DFT results

H_i near the pseudomorphic Si₀.₇₅Ge₀.₂₅/Si(001) interface, d = 8.3 Å from interface 1 into Si₀.₇₅Ge₀.₂₅, q = +1: 2 Si neighbours, q = -1: 1 Si neighbours by HSE06 hybrid DFT (remark: one site in one model) => net spin polarization N↑ − N↓ in charge state 0 1 μB, length of the shortest bond formed by the H atom, with Si, charge state 0 1.625 Å, IAO partial charge on H (charge state 0) -0.11 e, maximum Hirshfeld spin moment on a single atom (Si), charge state 0 0.18 μB